HSE06+D3(BJ) gives a Te-on-Se substitution (site 2 of 5) in trigonal TaSn$_{4}$Se$_{10}$ (space group P-3m1) (site fraction 1/30) a substitution energy of 0.66 eV.
BEEF-vdW gives CrWB2 (space group I41md) a volume of 9.5 Å³ per atom.